With LDA, we obtain for a two-dimensional (2D) nanosheet of orthorhombic S$_3$SeSnZr (#31) (5 monolayers) (remark: doubtful) an electron affinity (EA) of 6.39 eV.

Calculations on the (11$\bar{2}$0) surface of trigonal Cs$_3$K$_2$RbSb$_2$ (#156) (15.4 Å thick layer) with HSE06 yield an electron affinity (EA) of 2.01 eV.

Calculations on the (010) surface of orthorhombic ordered PbSe$_{0.6}$Te$_{0.4}$ (#71) (12.5 Å thick layer) with SCAN+rVV10 yield an electron affinity (EA) of 3.60 eV.

Calculations on the (110) surface of cubic CrH$_6$K$_2$Na (#225) (11.4 Å thick layer) with AM05 yield an electron affinity (EA) of 2.27 eV.

Calculations on a sheet of ZrSHCl (R3m) (2 layers) with mBEEF (remark: doubtful) yield an electron affinity (EA) of 6.03 eV.

Calculations on the (11$\bar{2}$0) surface of hexagonal LuO$_3$Sc (#194) (3.5 Å thick layer) with PBEsol yield an electron affinity (EA) of 2.33 eV.

With PBEsol, we obtain for the (110) surface of orthorhombic AlGaInP$_3$ (#36) (11.6 Å thick layer) an electron affinity (EA) of 3.91 eV.

With LDA, we obtain for a sheet of LuSbI6 (C2) (2 layers) an electron affinity (EA) of 3.81 eV.

Calculations on the (100) surface of tetragonal Li$_2$RaS$_4$Si (#121) (16.5 Å thick layer) with PBEsol yield an electron affinity (EA) of 3.34 eV.

With PBEsol, we obtain for the (11$\bar{2}$0) surface of rhombohedral AuBa$_2$P (#166) (9.3 Å thick layer) an electron affinity (EA) of 2.67 eV.

With HSE06, we obtain for the (100) surface of tetragonal Al$_4$As$_4$GaSb (#119) (4.1 Å thick layer) an electron affinity (EA) of 3.44 eV.

With PBEsol, we obtain for the (010) surface of monoclinic S$_2$SnSr (#8) (5.9 Å thick layer) an electron affinity (EA) of 2.32 eV.